## Li and Y co-doped wurtzite ZnO (8.33% and 8.33% of cation sites, respectively), stress-free, one quasi-random Zn40Li4Y4O48 cell, single domain
r²SCAN+rVV10 results
clamped-ion contribution to the piezoelectric constant e33: -0.58 C/m2
ionic contribution to the piezoelectric coefficient e33: 2.27 C/m2
C33 (clamped-ion): 280 GPa